TaWS2Se2 (space group P3m1) / r²SCAN+D3(BJ) / lattice constant a 3.308 Å / lattice constant c 12.65 Å / density 8.128 g/cm³ / mean distance to the nearest neighbour 2.476 Å / shortest distance from Se to its first shell of neighbours 2.538 Å / longest distance from Se to its first shell of neighbours 2.575 Å
K2PtS2 (space group Cmc21), at 4 GPa / r2SCAN / lattice constant a 3.575 Å / lattice constant b 11.18 Å / lattice constant c 11.41 Å / density 4.913 g/cm³ / mean distance to the nearest neighbour 2.635 Å / shortest distance from K to its first shell of neighbours 2.995 Å
LaPtAs (space group I41md), -1.5% (110) biaxial strain / r2SCAN / lattice constant a 4.246 Å / lattice constant c 14.93 Å / density 10.10 g/cm³ / mean distance to the nearest neighbour 2.707 Å / shortest distance from La to its first shell of neighbours 3.204 Å / longest distance from La to its first shell of neighbours 3.296 Å
A7 elemental antimony, +1% (11-20) biaxial strain / r2SCAN / lattice constant a 4.367 Å / lattice constant c 11.74 Å / density 6.308 g/cm³ / mean distance to the nearest neighbour 2.921 Å / shortest distance from Sb to its first shell of neighbours 2.921 Å / longest distance from Sb to its first shell of neighbours 2.934 Å; vs experiment: unstrained Sb (hexagonal, R-3m): density = 6.69 g/cm³ (293 K); unstrained Sb (rhombohedral, R-3m): a = 4.307, c = 11.273 Å (hexagonal axes)
In2AlN3 (space group P-3m1), -0.8% (0001) biaxial strain / r2SCAN / lattice constant a 3.125 Å / lattice constant c 7.834 Å / density 7.484 g/cm³ / mean distance to the nearest neighbour 2.194 Å / shortest distance from In to its first shell of neighbours 2.275 Å / longest distance from In to its first shell of neighbours 2.303 Å
hcp Cd (space group P63/mmc) / PBEsol / lattice constant a 2.965 Å / lattice constant c 5.486 Å / density 8.936 g/cm³ / mean distance to the nearest neighbour 2.965 Å / mean distance from Cd to its 12 nearest neighbours 3.099 Å; vs experiment: a = 2.979, c = 5.619 Å (hexagonal), density = 8.64 g/cm³ (distorted hcp)
Pd2Te2SeS (space group Pm) / r2SCAN / lattice constant a 5.001 Å / lattice constant b 3.881 Å / lattice constant c 6.713 Å / density 7.381 g/cm³ / mean distance to the nearest neighbour 2.560 Å / β of the conventional cell 90.19 °
Mg6ZnO7 (space group R-3m), at 2 GPa / r2SCAN / lattice constant a 2.964 Å / lattice constant c 50.80 Å / density 4.165 g/cm³ / mean distance to the nearest neighbour 2.091 Å / shortest distance from O to its first shell of neighbours 2.078 Å / longest distance from O to its first shell of neighbours 2.127 Å